Computed values

Task: estimate the rev-vdW-DF2//r2SCAN+rVV10 result for H2 adsorbed on amorphous MoO3 with 4.1 OH per nm² (a model of molybdenum's native oxide), carrying the product of O-H* + Mo(NtBu)2(NMe2)2 → O-Mo(NtBu)2(NMe2)* + HNMe2 (cell footprint 1.46 nm²) (remark: not checked against measurements; one patch of a glass that a learned potential made).
Answer: molecular adsorption energy, E(surface + molecule) − E(surface) − E(molecule) -0.10 eV

Task: estimate the r2SCAN+rVV10 result for MoO2Cl2 adsorbed on a full inhibitor layer of (dimethylamino)trimethylsilane (bound by SiMe3(NMe2) → SiC5H14N* + ½ H2; 1.9 per nm²), less one molecule per cell, on clean c-TaN(100), distorted (cell footprint 1.54 nm²) (remark: not checked against measurements; a better pose may have been missed; its electronic state is in doubt; the ideal slab's distortion is peculiar to this cell).
Answer: molecular adsorption energy, E(surface + molecule) − E(surface) − E(molecule) -5.55 eV

Q: What does optB88-vdW//r2SCAN+rVV10 give for MoCl5 adsorbed on a full inhibitor layer of 1-octanethiol (bound by OctSH → C8H17S* + ½ H2; 5.6 per nm²) on bare TiN(100) (1.78 nm² cell) (remark: not checked against measurements)?
A: The molecular adsorption energy, E(surface + molecule) − E(surface) − E(molecule) is -0.88 eV.

Task: estimate the HSE06-D3(BJ)//r2SCAN+rVV10 result for Mo(CO)6 adsorbed on a full inhibitor layer of (dimethylamino)dimethyl(octyl)silane (bound by SiMe2(nOct)(NMe2) + H* → SiC10H23* + C2H7N; 2.8 per nm²), less one molecule per cell, on amorphous SiO2 with 4.1 OH per nm² (1.45 nm² cell) (remark: not checked against measurements; a better pose may have been missed; one patch of a glass that a learned potential made; the reference layer relaxed to a lower form; the slab has a lower form).
Answer: molecular adsorption energy, E(surface + molecule) − E(surface) − E(molecule) -0.55 eV

Q: What does rev-vdW-DF2//r2SCAN+rVV10 give for H2 adsorbed on amorphous HfO2 carrying chemisorbed O-MoH(C5H5)2* (from MoCp2H2 + O-H*, H2 eliminated), 6.7 OH per nm² (cell footprint 1.19 nm²) (remark: not checked against measurements; one patch of a glass that a learned potential made; the reference surface relaxed to a lower form)?
A: The molecular adsorption energy, E(surface + molecule) − E(surface) − E(molecule) is -0.11 eV.

Q: What does optB88-vdW//r2SCAN+rVV10 give for MoCl5 adsorbed on a full inhibitor layer of butanal (bound by butanal + H* → C4H9O*; 3.0 per nm²), less one molecule per cell, on hydroxylated monoclinic ZrO2(-111), with 4.5 bridging OH per nm² (1.33 nm² cell) (remark: not checked against measurements)?
A: The molecular adsorption energy, E(surface + molecule) − E(surface) − E(molecule) is -1.63 eV.

Q: What does optB88-vdW//r2SCAN+rVV10 give for HfCl4 adsorbed on a full inhibitor layer of (dimethylamino)dimethyl(octyl)silane (bound by SiMe2(nOct)(NMe2) → SiC12H28N* + ½ H2; 1.9 per nm²), less one molecule per cell, on clean Ru(0001) (cell footprint 1.57 nm²) (remark: not checked against measurements; it binds more strongly between the inhibitors; the reference layer relaxed to a lower form)?
A: The molecular adsorption energy, E(surface + molecule) − E(surface) − E(molecule) is -0.61 eV.

Q: What does rev-vdW-DF2//r2SCAN+rVV10 give for MoCl5 adsorbed on a full inhibitor layer of 3-hexyne (bound by hexyne + H* → C6H11*; 2.8 per nm²), less one molecule per cell, on wurtzite-type CoO(0001) surface with a bridging OH coverage of 5.7 nm⁻² (model of the native oxide of Co) (cell footprint 1.40 nm²) (remark: not checked against measurements; includes a rearrangement of the surface; this method nearly closes the oxide's gap)?
A: The molecular adsorption energy, E(surface + molecule) − E(surface) − E(molecule) is -2.51 eV.

Task: estimate the optB88-vdW//r2SCAN+rVV10 result for HfCl4 adsorbed on a full inhibitor layer of butanethiol (bound by BuSH → C4H9S* + ½ H2; 5.9 per nm²), less one molecule per cell, on bare Cu(100) (1.01 nm² cell) (remark: not checked against measurements; the adsorbed precursor has a lower state, perhaps behind a barrier; the reference layer relaxed to a lower form).
Answer: molecular adsorption energy, E(surface + molecule) − E(surface) − E(molecule) -0.59 eV

Task: estimate the HSE06-D3(BJ)//r2SCAN+rVV10 result for H2 adsorbed on Cu2O(100) with 5.6 bridging OH per nm² (a model of copper's native oxide), carrying the product of Mo(cht)(CO)3 → Mo(cht)(CO)2* + CO (cell footprint 1.43 nm²) (remark: not checked against measurements; the reference surface relaxed to a lower form).
Answer: molecular adsorption energy, E(surface + molecule) − E(surface) − E(molecule) -0.12 eV

Q: What does rev-vdW-DF2//r2SCAN+rVV10 give for tricarbonyl(cycloheptatriene)molybdenum adsorbed on a full inhibitor layer of pyridine (bound by pyridine → C5H4N* + ½ H2; 4.7 per nm²), less one molecule per cell, on clean W(110) (cell footprint 1.48 nm²) (remark: not checked against measurements)?
A: The molecular adsorption energy, E(surface + molecule) − E(surface) − E(molecule) is -0.94 eV.

Q: What does optB88-vdW//r2SCAN+rVV10 give for bis(ethylcyclopentadienyl)ruthenium adsorbed on a full inhibitor layer of (dimethylamino)trimethylsilane (bound by SiMe3(NMe2) → SiC3H9* + C2H6N*; 1.1 per nm²), less one molecule per cell, on Mo(110), with half a layer of O in threefold hollows (2×1) (1.82 nm² cell) (remark: not checked against measurements)?
A: The molecular adsorption energy, E(surface + molecule) − E(surface) − E(molecule) is -1.29 eV.

Task: estimate the rev-vdW-DF2//r2SCAN+rVV10 result for tetrakis(dimethylamido)hafnium adsorbed on a full inhibitor layer of (dimethylamino)trimethylsilane (bound by SiMe3(NMe2) + H* → SiC3H9* + C2H7N; 2.8 per nm²) on hydroxylated (0001) surface of wurtzite ZnO with 5.6 bridging OH groups per nm² (cell footprint 1.44 nm²) (remark: not checked against measurements; the polar slab has an unscreened field).
Answer: molecular adsorption energy, E(surface + molecule) − E(surface) − E(molecule) -0.50 eV

Task: estimate the optB88-vdW//r2SCAN+rVV10 result for HfCl4 adsorbed on a full inhibitor layer of butanethiol (bound by BuSH → C4H9S* + H*; 3.6 per nm²), less one molecule per cell, on bare CoSi2(111), ending in a Si-Co-Si trilayer (1.10 nm² cell) (remark: not checked against measurements).
Answer: molecular adsorption energy, E(surface + molecule) − E(surface) − E(molecule) -0.83 eV

Q: What does rev-vdW-DF2//r2SCAN+rVV10 give for H2 adsorbed on a full inhibitor layer of aniline (bound by aniline → C6H6N* + H*; 4.5 per nm²) on bare C54-TiSi2(001) (1.57 nm² cell) (remark: r2SCAN+rVV10 missed its lab check on layers' densities and losses; the slab has a lower form)?
A: The molecular adsorption energy, E(surface + molecule) − E(surface) − E(molecule) is -0.14 eV.

Task: estimate the r2SCAN+rVV10 result for bis(cyclopentadienyl)cobalt adsorbed on a full inhibitor layer of butanethiol (bound by BuSH → C4H9S* + ½ H2; 6.1 per nm²), less one molecule per cell, on bare Co(0001) (1.47 nm² cell) (remark: not checked against measurements).
Answer: molecular adsorption energy, E(surface + molecule) − E(surface) − E(molecule) -0.53 eV

Q: What does r2SCAN+rVV10 give for tetrakis(dimethylamido)hafnium adsorbed on a full inhibitor layer of (3-aminopropyl)triethoxysilane (bound by APTES → SiC9H22NO3* + H*; 1.7 per nm²) on NH2/NH-terminated amorphous Si3N4 (4.3 NH2/nm², 4.3 NH/nm²) (cell footprint 1.16 nm²) (remark: not checked against measurements; one patch of a glass that a learned potential made; the reference layer relaxed to a lower form; the slab has a lower form)?
A: The molecular adsorption energy, E(surface + molecule) − E(surface) − E(molecule) is -0.95 eV.

Q: What does rev-vdW-DF2//r2SCAN+rVV10 give for MoO2Cl2 adsorbed on a full inhibitor layer of (dimethylamino)trimethylsilane (bound by SiMe3(NMe2) → SiC5H14N* + ½ H2; 1.9 per nm²) on clean Ir(111) (cell footprint 1.59 nm²) (remark: not checked against measurements)?
A: The molecular adsorption energy, E(surface + molecule) − E(surface) − E(molecule) is -0.59 eV.

Q: What does r2SCAN+rVV10 give for MoO2Cl2 adsorbed on a full inhibitor layer of octylphosphonic acid (bound by OctPO3H2 → OctPO3H2*; 4.5 per nm²), less one molecule per cell, on amorphous Al2O3 with 7.2 OH per nm² (1.11 nm² cell) (remark: not checked against measurements; includes a rearrangement of the surface; one patch of a glass that a learned potential made; the reference layer relaxed to a lower form; the slab has a lower form)?
A: The molecular adsorption energy, E(surface + molecule) − E(surface) − E(molecule) is -0.96 eV.

Task: estimate the rev-vdW-DF2//r2SCAN+rVV10 result for H2 adsorbed on amorphous TiO2 (4.1 OH/nm²) after O-H* + RuCp2 → O-Ru(C5H5)* + CpH (cell footprint 1.46 nm²) (remark: not checked against measurements; includes a rearrangement of the surface; one patch of a glass that a learned potential made).
Answer: molecular adsorption energy, E(surface + molecule) − E(surface) − E(molecule) -0.32 eV

Q: What does RPBE//r2SCAN+rVV10 give for H2O adsorbed on a full inhibitor layer of bis(dimethylamino)dimethylsilane (bound by SiMe2(NMe2)2 → SiC6H17N2* + ½ H2; 1.2 per nm²) on clean Pt(111) (cell footprint 1.67 nm²) (remark: r2SCAN+rVV10 missed its lab check on layers' densities and losses)?
A: The molecular adsorption energy, E(surface + molecule) − E(surface) − E(molecule) is -0.13 eV.